We ran RPBE on a gold-site vacancy (VAu) in AuAl (P2_1/m) (cell with β = 92°) (remark: the same calculation in r2SCAN missed its lab check on diffusion in compounds; a lower path may exist) and found that its migration barrier along b is 0.70 eV and its activation energy for diffusion along b (formation + migration), stoichiometric crystal at 300 °C is 1.35 eV.